Simulation summary

Within r²SCAN shifted to the HSE06 gap, NaSbO2F2 in P21/c is found to have a long-wavelength refractive index of 1.63, a high-frequency dielectric constant of 2.67, a RI at 589 nm of 1.65, a long-wavelength refractive-index anisotropy of 0.051, a birefringence at 589 nm of 0.056 and an Abbe no. of 43. Within r2SCAN, 119Sn Mössbauer spectroscopy of VPd₉Sn₂ in P4/mmm, No. 123 is found to have a Sn isomer shift δ (vs. CaSnO₃ or SnO₂) of 1.70 mm/s, a nuclear quadrupole splitting of Sn of -0.05 mm/s, a principal EFG component Vzz at the Sn site of 0.60 ×10²¹ V/m² and a (Vxx − Vyy)/Vzz at the Sn site of 0.00. Ba₈Ni₃Si₄₃ in R32, No. 155 was studied in r2SCAN, where its average volume per atom equals 20.3 Å³ per atom. Within r2SCAN, hexagonal Gd(OH)₃ is found to have an average electron effective mass of 0.62 m_0. Within r²SCAN+rVV10, C₂₀H₂₀F₄N₈O₁₀ in P1̄, No. 2 is found to have a ΔHf of -0.54 eV atom⁻¹. C₁₁H₁₂ClNO₄S in P1̄, No. 2 was studied in r²SCAN+rVV10, where its average volume per atom equals 9.6 Å³ per atom. Within r2SCAN, Pd₂Al₃ in I4/mmm, No. 139 is found to have a ΔHf of -0.72 eV atom⁻¹. LaPt₂InSi in P4/nmm, No. 129 was studied in r2SCAN, where its DOS at EF equals 0.60 per eV per atom.